First-principles data

We ran r2SCAN+rVV10 on C13H7ClF3NO2S [P-1] and found that its energy above hull (E_hull) is 383 meV atom⁻¹, its cohesion energy is 5.07 eV atom⁻¹ and its density is 1.79 g/cm^3.
When Mg2ScZn9 [R-3m] is calculated with r²SCAN, the perceptual lightness L* is 84, the redness (a*) is -1, the CIELAB b* is -1 and the CIELAB chroma is 2.
We ran r²SCAN on ordered Rh2ZnSn0.5Ge0.5 [P4/mmm] and found that its ⟨q_Bader⟩(Rh) is -0.57 e, its ⟨q_Bader⟩(Zn) is 0.53 e, its ⟨q_Bader⟩(Sn) is 0.76 e and its ⟨q_Bader⟩(Ge) is 0.45 e.
We ran r²SCAN on Ti5CN4 [Immm] and found that its bulk modulus B0 is 290 GPa.
We ran r²SCAN on Ge2Nb [Fddd] and found that its perceptual lightness L* is 79, its redness (a*) is 0.00, its CIELAB b* is 4 and its CIELAB chroma is 4.
When Ag3AuPd2 [Cmmm] is calculated with r²SCAN, the N(EF) with SOC is 0.31 per eV per atom.
We ran r²SCAN on CoMn3Si [P213] and found that its shear modulus is 87.3 GPa, its tensile modulus is 214 GPa, its lateral contraction ratio ν is 0.23, its density is 6.76 g/cm^3, its hydrostatic bulk modulus is 131 GPa and its universal elastic anisotropy index is 0.01.
When Co3SnZr2 [P63/mmc] is calculated with r²SCAN, the ħω_p is 1.46 eV, the r.m.s. Fermi speed is 1.71 ×10⁵ m/s, the product of electrical resistivity ρ and carrier mean free path λ is 42.0 ×10⁻¹⁶ Ω m², the ωp,min is 1.44 eV, the ωp,max is 1.48 eV and the ρλ product along the best axis is 40.2 ×10⁻¹⁶ Ω m².
When AuGe12Si16P3 [P1] is calculated with r²SCAN, the energy above hull (E_hull) is 72 meV atom⁻¹, the cohesion energy is 4.19 eV atom⁻¹, the density is 3.99 g/cm^3 and the E_form (SOC) is 0.025 eV atom⁻¹.
We ran r²SCAN on CsF4PdRb [Pmmm] and found that its average volume per atom is 22.7 Å³ per atom.
We ran r²SCAN on Mg3RhAl3Ge2 [P-62m] and found that its average volume per atom is 17.3 Å³ per atom.
We ran r2SCAN+rVV10 on olivine-type Mn2Se4Sn and found that its distance between the nearest tin and selenium atoms is 2.51 Å and its distance between the nearest manganese and selenium atoms is 2.62 Å.